{"formula": "F6MgZr", "sg": "P4/mmm", "case": "P4/mmm ordered phase, 33% dissimilar pairs", "xc": "HSE06 hybrid DFT", "mass density [g cm⁻³]": 2.832, "avg. NN distance r_NN [Å]": 1.988}
{"formula": "Na2NbVS4", "sg": "P-6m2", "xc": "GGA-PBEsol", "mass density [g cm⁻³]": 3.941, "avg. NN distance r_NN [Å]": 2.516, "unit-cell edge length a [Å]": 3.316, "c-axis length [Å]": 14.07, "average Na-site bond length (6 nearest neighbors) [Å]": 2.787}
{"formula": "F6SiSr", "sg": "R-3", "xc": "GGA-PBEsol", "mass density [g cm⁻³]": 2.788, "avg. NN distance r_NN [Å]": 1.790, "unit-cell edge length a [Å]": 5.780, "c-axis length [Å]": 14.19, "average Si-site bond length (6 nearest neighbors) [Å]": 1.704}
{"formula": "ordered PbZr0.5Ti0.5O3", "sg": "P4/mmm", "xc": "r2SCAN meta-GGA", "mass density [g cm⁻³]": 8.067, "avg. NN distance r_NN [Å]": 2.149, "unit-cell edge length a [Å]": 4.072, "c-axis length [Å]": 8.061, "average Zr-site bond length (6 nearest neighbors) [Å]": 2.064}